DFT results

[DFT-r2SCAN] FeB-type HfSi, (100) surface, 6.9 Å thin film: E_vac − E_F = 2.80 eV
[RPBE] Sb, (101̄1)-cut slab, ~11 Å thick, outermost Sb replaced by As (remark: doubtful: a label or description may not fit the structure that was computed): E_vac − E_F = 4.74 eV
[DFT-PBEsol] Fe (Fm-3m), (001) surface, 9.1 Å film (remark: doubtful): E_vac − E_F = 4.89 eV [experiment: Fe (Im-3m): work function = 4.4 eV ((001) face, approximate value)]
[DFT-PBE] AlFe2Si (Fm-3m), (110) surface, 7.9 Å film (remark: doubtful): E_vac − E_F = 4.84 eV
[DFT (LDA)] As₂I₂MoW, 2D sheet (remark: doubtful): E_vac − E_F = 3.40 eV
[DFT-PBE] hafnium titanium silicide HfTiSi₄ (Amm2, no. 38), (010) surface, 7.2 Å thin film: E_vac − E_F = 4.52 eV
[DFT-PBE] titanium silicide TiSi (Cmmm, no. 65), (010) surface, 4.1 Å thin film: E_vac − E_F = 3.62 eV
[DFT-PBE] rutile O₂V, (100) surface, 6.8 Å thin film: E_vac − E_F = 5.45 eV [experiment: O2V (P21/c): work function = 4.81 eV]
[DFT-PBEsol] Nb2WMo (Cmmm), (010) surface, 9.1 Å film: E_vac − E_F = 4.64 eV
[DFT (LDA)] zirconium titanium selenide ZrTiSe₄ (P2/m, no. 10), 2D sheet, layer count 2: E_vac − E_F = 5.63 eV
[DFT-PBEsol] W2Ga5, (100) film, about 14 Å thick: E_vac − E_F = 4.67 eV
[DFT-PBEsol] orthorhombic PtSi, (100) surface, 11.2 Å thin film: E_vac − E_F = 5.03 eV [experiment: PtSi (Pnma): work function = 4.97 eV]
[DFT-PBEsol] W-Mo compound W₃Mo₂ (Fmmm, no. 69), (010) surface, 6.8 Å thin film: E_vac − E_F = 4.65 eV
[DFT (LDA)] bct In, (001) surface, 6.8 Å thin film: E_vac − E_F = 4.36 eV [experiment: In (I4/mmm): work function = 4.09 eV (polycrystal, photoelectric effect)]
[rev-vdW-DF2] AsNbPTa (Imm2, no. 44), (010) surface, 5.2 Å thin film: E_vac − E_F = 4.66 eV
[DFT-PBE] CdNiTiTe4, sheet (remark: doubtful): E_vac − E_F = 4.60 eV